Calculated properties

1. wurtzite gallium nitride (#186), Ga-site Mn neighboring Ga-site Sn, charge +1, spin 2, about C1 symmetry, nucleus: Ga with 4 N at 1.94 to 1.96 Å, 3.16 Å from the atom with the most spin: DD-PBE0 on HSE06 geometries (remark: the isotropic part lacks core polarization) Fermi contact term for ⁶⁹Ga 17.2 MHz, ⁶⁹Ga anisotropic hyperfine parameter b (A∥ = a + 2b) 1.24 MHz